DFT results

r2SCAN molecular dynamics predicts that one impact of a neutral 35 eV Ar atom on rearranged form of amorphous Si3N4 with NH2 and NH (incident along the normal, aimed at a point 0.1 Å from the highest Si atom, on a line that passes 0.60 Å from H 0.7 Å above the top and 0.66 Å from N at the top, slab at 0 K, depths below the host's highest atom, negative above it) (remark: one trajectory, not a mean; a learned potential made the glass) has a depth of the projectile (at 30.4 fs) of -0.48 Å, a depth of the projectile (at 40.7 fs) of 0.09 Å, a depth of the projectile (at 63.2 fs) of 0.55 Å, a depth of the projectile (at 101.8 fs) of 0.53 Å, a depth of the projectile (at 171.1 fs) of -0.43 Å and a depth of the projectile (at 200.7 fs) of -1.01 Å.
r2SCAN molecular dynamics predicts that one impact of a neutral 5 eV Cl atom on clean m-HfO2(-111) (0° off-normal, 0 K slab, initial line of flight 0.80 Å from O (z = 1.2 Å) and 1.59 Å from Hf (z = 1.2 Å), depth z positive into the slab from the outermost host atom) (remark: one trajectory, not a mean) has a depth of the projectile (at 83.7 fs) of -0.35 Å, a depth of the projectile (at 104.7 fs) of -0.65 Å, a depth of the projectile (at 146.4 fs) of -0.92 Å, a depth of the projectile (at 211.6 fs) of -1.12 Å, a depth of the projectile (at 322.6 fs) of -2.02 Å and a depth of the projectile (at 406.6 fs) of -1.60 Å.